First-principles data

Crystal	Space group	Theory	Result
TaV2Se6	C2/m, no. 12	r2SCAN+rVV10	site moments (Ta) 0.10 μB
CdIrF6	R-3, no. 148	r²SCAN	site moments (Ir) 0.52 μB; site moments (F) 0.04 μB